At the r²SCAN level, Hf substituting for Zr (next to 4 Co and 3 Ni) in Zr4CoNi3 (space group Pmm2) (1 in 16) shows an electronic density of states near the Fermi level (within about 0.4 eV) of 0.716 states/eV per atom.
According to r2SCAN+SOC, a neutral Au-on-Pd antisite in PdAu (space group C2/m) (36-atom cell) (remark: doubtful: the average over energy may be far from the value at the Fermi level itself, and can even change the other way) has an electronic density of states near the Fermi level (within about 0.4 eV) of 0.739 states/eV per atom.
According to r2SCAN+SOC, Ge6Si5C3 (space group Cm) has an electronic density of states near the Fermi level (within about 0.4 eV) of 0.053 states/eV per atom.
According to HISS, Ta substituting for Sc in Sc2Pd8Te (space group P4/mmm) (1 in 6) has an electronic density of states near the Fermi level (within about 0.4 eV) of 0.196 states/eV per atom.
At the TM level, a neutral missing Ta atom (site 2 of 2) in NbTaC2 (space group P-1) (32 atoms per supercell) shows an electronic density of states near the Fermi level (within about 0.4 eV) of 0.318 states/eV per atom.
At the SOGGA11 level, an Au substitutional on Pd (site 1 of 4) in Pd7Pt3 (space group P-1) (sublattice concentration 1/21) shows an electronic density of states near the Fermi level (within about 0.4 eV) of 1.636 states/eV per atom.
At the HSE06 level, a neutral missing Ti atom in NiTiSi (space group P-62m) (27 atoms per supercell) shows an electronic density of states near the Fermi level (within about 0.4 eV) of 0.420 states/eV per atom.
At the optB88-vdW level, a Ta substitutional on Zr (next to 3 Bi, 3 Ga and 2 Zr) in Bi3Ga3Zr10 (space group P-62m) (10% Ta-doped) shows an electronic density of states near the Fermi level (within about 0.4 eV) of 0.657 states/eV per atom.